crystal; space group; case; functional; remark; result
Si2Ti; No. 63; substitutional osmium on the silicon site, most stable of the symmetry-inequivalent sites; PBEsol on r2SCAN geometries; not checked against measurements; heat of solution of osmium (references: bulk Os and bulk Si) 0.76 eV
the aqueous cleavage of the Si-Br bond of Si(SiH3)3-Br (a cluster model of silicon after a halogen's etch) by F⁻; -; no further explicit waters, etchant at 1 mol/L, direct path with no adduct; r2SCAN-D4/SMD//B3LYP-D4; "this method missed its lab check; rough, as its top isn't a saddle; with so few waters the barrier may be far off"; "Δ‡G at 25 °C (greatest increase from the reactants or any preceding local minimum) 17.4 kJ/mol; common logarithm of the transition-state theory (TST) rate per bond per second in 1 molar etchant at 25 °C 9.7"
OZn; -; substitutional aluminum on the zinc site paired with substitutional sodium on the zinc site, charge 0, C1 symmetry, local vibrational mode: the highest of 7, mainly a stretch of O-Al; RPBE at r2SCAN's lattice; its lab check passed, but had no case like this; harmonic wavenumber ν̃ 764 cm-1
bare Mo(110) surface; -; ordered monolayer of the sulfonic acid C6H6O3S (R-SO3H → RSO3* + ½ H2, R = phenyl), grafting density 4.77 molecules/nm², 2 per simulation cell; optB88-vdW on rev-vdW-DF2 geometries; "not checked against measurements; noisy by about 0.05 eV"; work function of the surface without the monolayer 4.85 eV
gaseous Ag(OH); -; name: hydroxosilver; binary-encounter-Bethe (BEB) theory on G0W0 levels//ωB97X-D3(BJ); not checked against measurements; "electron-impact TICS at 70 eV 8.39 Å²; electron-impact TICS at 100 eV 8.44 Å²; electron-impact TICS at 200 eV 7.19 Å²; electron-impact TICS at 500 eV 4.51 Å²; electron-impact TICS at 1000 eV 2.81 Å²"
the gas-phase ligand exchange InF3 + GeH4 → InHF2 + GeH3F; -; -; transition-state theory with Eckart tunneling on CCSD(T)//ωB97X-D3(BJ); "not checked against measurements; its basis overbinds saddles with such heavy atoms, so the barrier is probably too low"; "log10(k_∞/cm³ molecule⁻¹ s⁻¹) at 100 °C -15.2; log10(k_∞/cm³ molecule⁻¹ s⁻¹) at 200 °C -14.7; log10(k_∞/cm³ molecule⁻¹ s⁻¹) at 300 °C -14.3; log10(k_∞/cm³ molecule⁻¹ s⁻¹) at 400 °C -14.0"
cleavage of the Si(OH)F-Si back bond (the Si-Si bond) by aqueous OH⁻ and N(CH3)4⁺ on an edge of a ten-atom Si cluster capped with H, representing a Si(100) face; -; microsolvated by 3 additional H2O, c(preassociated etchant) = 1 mol/L, associative path; ωB97M-V/C-PCM//B3LYP-D4; "this method missed its lab check; the change with temperature is unreliable"; log10 of the reaction rate per bond in 1/s from the Eyring equation at 80 °C with the preassociated etchant complex at 1 M 5.1
RuAl; Pm-3m; dissolved Os, rich limits set by the pure elements or spontaneous vacancies, ignoring other compounds; r2SCAN; this method missed its lab check; "equilibrium activation energy Q for diffusion via Ru vacancies in the Ru-rich limit, measured from its lowest-energy site 4.26 eV; equilibrium activation energy for diffusion by the Ru vacancy mechanism, relative to its most stable site (Al-rich limit) 2.83 eV"
a-ZnSnO3; -; sampled over 5 simulation boxes of 105 atoms; r2SCAN+rVV10; a learned potential made the glass; density 6.34 g/cm³
bond-breaking step RuOF4* → RuOF3* + F* on boron-precovered ruthenium (0001), 23.6 B nm⁻²; -; in-plane cell area 1.02 nm²; harmonic transition-state theory on RPBE//rev-vdW-DF2; "it may split as it lands; the layer has a lower arrangement that the search missed; the search may have missed a lower arrangement of the layer; may be too fast, as any rise to the separated fragments isn't counted"; "base-10 logarithm of the forward reaction rate constant in s⁻¹ at 200 °C 8.2; base-10 logarithm of the forward reaction rate constant in s⁻¹ at 300 °C 8.9; base-10 logarithm of the forward reaction rate constant in s⁻¹ at 400 °C 9.4"
bare β-Ga2O3(010); -; ordered monolayer of the thiol C12H26S (R-SH → RS* + H*, R = dodecyl, H* on a surface anion), 1.46 molecules per nm², 1 per cell; BEEF-vdW on rev-vdW-DF2 geometries; "not checked against measurements; the uncoated surface has a lower, rebuilt form"; per-molecule reaction energy ΔE_r (from the uncoated surface and gaseous reactant, ΔE_r < 0 favorable) -3.23 eV
amorphous oxide with a metal composition of In:Ga:Zn = 2:3:1; -; "In atom (neighbours O at 2.08, 2.12, 2.15 and 2.30 Å; H at 1.82 Å; nearest metal Ga at 3.18 Å; 1.82 Å from the defect) at an O vacancy holding two H (charge 0; as two H on metals; the missing O was bonded to 2 In and 2 Ga; nearest metals Ga at 2.2 Å, In at 2.3 Å, In at 2.4 Å, Ga at 2.5 Å and In at 3.4 Å)"; LAK on r2SCAN geometries; "such values missed their lab check, which had only other elements; a learned potential made the glass"; "quadrupole coupling constant C_Q of ¹¹⁵In 134 MHz; η (EFG) 0.43"
beta-N4Si3; -; substitutional technetium on the silicon site, charge 0, spin 1/2, about Cs symmetry, nucleus: N with 2 Si at 1.70 to 1.71 Å and 1 Tc at 1.90 Å, 1.9 Å from the atom with the most spin, mean of 2 alike; r2SCAN on HSE06 geometries; in a test radical the isotropic part was over 25% off the all-electron value; "¹⁴N isotropic hyperfine coupling constant 3.86 MHz; ¹⁴N dipolar HFCC A_dip (A∥ = A_iso + 2A_dip) 5.28 MHz"
α-cristobalite SiO2(101) surface with 4.9 single silanol groups per nm²; -; band of the bend of OH bonded to Si (3 modes per cell) at the reacting site after the step O-H* + Mo(NMe2)4 → O-Mo(NMe2)3* + HNMe2, in-plane cell area of 1.6 nm²; rev-vdW-DF2; "not checked against measurements; the product may have lower forms"; I_IR per cell (E ⊥ surface) 320 km/mol
NbN; Fm-3m; under a constant hydrostatic pressure of 8 GPa, in tension along [100], other stresses relaxed, stress and strain counted from the hydrostatic state; PBEsol; in r2SCAN the structure is unstable, or nearly so, even before it's strained; "true stress σ at a tensile strain of 1% 7.21 GPa; true stress σ at a tensile strain of 2.5% 15.9 GPa; true stress σ at a tensile strain of 5% 26.5 GPa; true stress σ at a tensile strain of 7.5% 32.6 GPa; true stress σ at a tensile strain of 10% 36.2 GPa; true stress σ at a tensile strain of 12.5% 37.7 GPa"
aqueous cleavage of the Si-O bond of Si(OH)2-O in the ring Si(OH)2O(SiH2O)4 (a cluster model of SiO2) by HF with HCl; -; microsolvated by 3 additional H2O, c(preassociated etchant) = 1 mol/L, associative path; PBE0-D3(BJ)/SMD//B3LYP-D4; "this method missed its lab check; in ωB97M-V/SMD it lies below a neighboring minimum, so is no barrier from that side"; ΔG of TS2 vs. separated reactants (H transfer, 25 °C) 41.6 kJ/mol
reaction Al(CH3CH(CH2)CH3)2(Me-amd)* → Al(CH3CH(CH2)CH3)2* + Me-amd* on Al-terminated Ni2Al3(10-11); -; Me-amd: N,N'-dimethylacetamidinate; rev-vdW-DF2; -; "d_TS(Al-N), breaking bond 2.75 angstrom; magnitude of the TS imaginary frequency with the slab atoms held fixed 48 cm-1; net atomic Bader charges summed over the adsorbate in the transition state -1.13 e; zero-point energy correction to the forward activation energy -0.02 eV"
interstitial Ni atom in densified a-SiO2; -; E_F − E_VBM = E_g/2; DD-PBE0 on r2SCAN geometries; "not checked against measurements; the glass is a bond-switching model"; stable charge state q 1 e
hydroxylated hexagonal La2O3(0001), with 10.0 OH per nm²; -; "surface O atom (bonded to 3 La, and to Zr of the adsorbate; 0.1 Å below the adsorbate-free surface's top heavy atom) beside the adsorbed product of the step O-H* + O-Zr(C5H5)(NMe2)2* → (O)2Zr(C5H5)(NMe2)* + HNMe2 (earlier: ZrCp(NMe2)3 binds at O-H and loses NMe2 as HNMe2), coverage 0.83 per nm²"; PBEsol ΔSCF on r2SCAN+rVV10 geometries; "its lab check passed, but had no case like this; one of several forms of this termination; the surface is metastable, as it has a lower form; the substrate's O line converged slowly; the product may have lower forms; a little less sure, as it converged slowly"; O 1s core-level shift with respect to the substrate line 0.48 eV
amorphous oxide with a metal composition of In:Ga:Zn = 2:1:2; -; "O atom (bonded to 3 In and 1 Ga; 2.72 Å from the defect) at an O vacancy holding two H (charge 0; as two H on metals; the missing O was bonded to 1 In, 1 Ga and 1 Zn; nearest metals Ga at 1.7 Å, Zn at 2.1 Å, In at 2.2 Å, Zn at 3.4 Å and Ga at 3.5 Å)"; r2SCAN; "not checked against measurements; a learned potential made the glass; with the core hole its sign may differ"; "initial-state O 1s core-level binding energy shift relative to the O average in the defect-free film -0.08 eV; O 1s binding energy shift without final-state effects, relative to the same atom in the absence of the defect -0.10 eV"
Si; -; silicon interstitial, total magnetic moment 0 μB for q = +2 and 1 μB for q = +1; r2SCAN + one-dimensional multiphonon theory with HSE06 coupling; "one charge is never the lowest (negative U); from an extrapolated curve; near or past the s-wave limit, so it only shows fast capture; such values missed their lab check badly, and real capture can be far faster"; direct non-radiative multiphonon capture cross-section for electrons at 300 K, defect initially in charge state +2 9.6e-13 cm²
additional O atom in a-Ta39Al14N47; -; in one cell, at the most stable site, with nearby atoms Al 1.74, Ta 2.12, Ta 2.16 Å away; r2SCAN; "a most stable site has a host atom moved to another place, and a lower one may have been missed; a learned potential made the glass"; "lowest of the three normal-mode frequencies of oxygen in a rigid host 333 cm-1; second-highest of the three vibrational frequencies of O in the frozen host 469 cm-1; frequency of the highest of three localized O vibrations with the host held fixed 651 cm-1"
gaseous SiMeF; -; name: fluoro(methyl)silicon; binary-encounter-Bethe (BEB) theory on G0W0 levels//ωB97X-D3(BJ); not checked against measurements; "electron-impact TICS at 10 eV 0.151 Å²; electron-impact TICS at 12 eV 0.534 Å²; electron-impact TICS at 15 eV 1.14 Å²; electron-impact TICS at 20 eV 2.76 Å²; electron-impact TICS at 30 eV 5.12 Å²; electron-impact TICS at 50 eV 7.03 Å²"
the aqueous equilibrium [Sc(C3H2O4)(H2O)4]⁺ + H2O ⇌ [Sc(C3H2O4)(OH)(H2O)4] + H⁺; -; ligand, in any protonation state: malonate; LC-ωPBE-D3(BJ)/SMD//B3LYP-D4 with no outer waters and a literature proton hydration energy; "the same calculation in ωB97M-V/SMD missed its lab check; the method's mean absolute error on like measurements is 4.1 log units"; acid ionization constant (pK_a) at 25 °C 8.4